Calculated properties

According to the study of adsorption in HSE06 (starting from r2SCAN's structures), a (10-10) slab of HfN (hafnium nitride) (P63/mmc, No. 194) has an adsorption energy of O by HSE06 of -2.523 eV.
At the the study of adsorption in HSE06 (starting from r2SCAN's structures) level, Nb3Pd (001) (Cmmm, No. 65) shows an adsorption energy of O by HSE06 of -2.028 eV.
At the the study of adsorption in HSE06 (starting from r2SCAN+rVV10's structures) level, Sm10Te19 (001) (P42/n, No. 86) shows an adsorption energy of O by HSE06 of 0.61 eV, an adsorption energy of S by HSE06 of -0.27 eV and an adsorption energy of O less that of S by HSE06 of 0.88 eV.
At the the study of adsorption in HSE06 (starting from r2SCAN's structures) level, Ce2ThB6C3 (0001) (R-3m, No. 166) shows an adsorption energy of O by HSE06 of -3.109 eV.
At the the study of adsorption in HSE06 (starting from r2SCAN's structures) level, beta-tungsten monoboride (111) shows an adsorption energy of O by HSE06 of -0.567 eV.
According to the study of adsorption in HSE06 (starting from r2SCAN's structures), the (103) surface of Lu3NiRh2 (P4/mmm) has an adsorption energy of O by HSE06 of -2.03 eV, an adsorption energy of N by HSE06 of -1.74 eV and an adsorption energy of N less that of O by HSE06 of 0.285 eV.
At the the study of adsorption in HSE06 (starting from r2SCAN's structures) level, ZrTi2Ni9 (0001) (R-3m, No. 166) shows an adsorption energy of O by HSE06 of -0.97 eV, an adsorption energy of N by HSE06 of -0.21 eV and an adsorption energy of N less that of O by HSE06 of 0.751 eV.
At the the study of adsorption in HSE06 (starting from r2SCAN's structures) level, the (001) surface of HfMoN (P4/nmm) shows an adsorption energy of O by HSE06 of 0.928 eV.